crystal	symmetry	system	functional	calculated electronic band gap [eV]	experimental value
c-boron nitride	-	uniaxial [110] strain of +1.2%	GW (G₀W₀@PBE)	5.87	unstrained BN (zincblende, F-43m): band gap = 6.4 eV (300 K, indirect)
PdAu5	R32	-	DFT (PBEsol)	0.00	-
ZnBeS2	P3m1	-	DFT-LDA	2.88	-
ordered Ga0.5Al0.5N	R3m	-	PBE+D3(BJ)	2.56	-